At the HSEsol level, the (110) monoclinic SnGe5 surface (C2/m, monoclinic) (7.9 Å film, hydrogen-capped) shows a computed direct gap E_g,dir of 1.927 eV.
According to DFT-LDA, a sheet of Ge2Sb4Se3Te5 (Cm) (1 layer) (remark: doubtful) has an ionization potential of 5.9 eV.
At the DFT-LDA level, AlSb (F-43m) shows a highest phonon frequency at q = 0 for the cell used in the calculation of 346.7 1/cm.
At the DFT-LDA level, the (11-20) trigonal AlYO3 surface (P3m1, trigonal) (9.9 Å film) shows a computed bandgap of 2.8 eV.
At the r2SCAN meta-GGA level, monoclinic BaPbGe2 (C2/m, monoclinic) (remark: doubtful: the cell and its end members may not have kept one structure) shows a mixing enthalpy with respect to R-3m BaPb3 and R-3m BaGe3 of 55.19 meV atom⁻¹.
At the DFT (PBE) level, tetragonal CaZnF4 (I41/a, tetragonal) shows a ΔE_f of -3.1 eV atom⁻¹.
At the SCAN level, the (11-20) rhombohedral ordered Sc0.5Al0.5N surface (R-3m, rhombohedral) (7.6 Å film) shows an electron affinity χ of 3.1 eV.
According to HSEsol, monoclinic GeSi2O6 (C2, monoclinic) has a computed largest eigenvalue gap in the neighborhood of the Fermi level of 6.619 eV and a computed HOMO-LUMO energy gap ΔE_HL of 6.619 eV.
At the BLYP level, the (110) ThSi2-type barium digermanide surface (I41/amd, tetragonal) (6.7 Å film) shows an E_vac − E_F of 2.4 eV.
At the RPBE level, neutral antisite B on the P sublattice (B_P) (site 2 of 4) in trigonal ordered Al0.5Ga0.5BP2 (P3m1, trigonal) (32-atom cell) shows a net magnetic moment of the simulation cell (spin only) of 0.000 Bohr magnetons and a maximum site-projected spin moment of 0.000 Bohr magnetons.
At the DFT (PBEsol) level, substitutional Sb on the Si site (Sb_Si) in low cristobalite (silica) (12.5% Sb) shows a net magnetic moment of the simulation cell (spin only) of 1 Bohr magnetons and a maximum site-projected spin moment of 0.212 Bohr magnetons.
At the DFT-LDA level, the (11-20) trigonal ordered Sc0.5Ga0.5N surface (P3m1, trigonal) (8.5 Å film) (remark: doubtful: it includes the strain energy of another functional's geometry) shows an E_surf of 1.6 J/m².
According to r2SCAN meta-GGA, a film with its surfaces parallel to the (100) planes of sodium iron arsenide (about 8 Å thick (on the ordered crystal's own axes)) has an electronic density of states near the Fermi level (within about 0.2 eV) of 0.544 states/eV per atom, a spin polarisation of the electronic states near the Fermi level of 34.16 % and a maximum site-projected spin moment of 2.556 Bohr magnetons.
According to DFT (PBEsol), the (111) cubic cobalt surface (Fd-3m, cubic) (9.4 Å film) has an electronic density of states near the Fermi level (within about 0.2 eV) of 1.172 states/eV per atom, a spin polarisation of the electronic states near the Fermi level of -66.57 % and a maximum site-projected spin moment of 1.848 Bohr magnetons.
At the DFT (PBE) level, substitutional Ta on the Lu site (Ta_Lu) in L12 LuGa3 (25% Ta) (remark: doubtful: the k-mesh, or the interpolation on it, may be too coarse) shows an electronic density of states near the Fermi level (within about 0.4 eV) of 0.334 states/eV per atom.
According to PBE0@PBE, 3R-tungsten disulfide (R3m, rhombohedral) has a computed bandgap of 2.0 eV. Measurements on it find an optical gap of 2.07 eV (3R).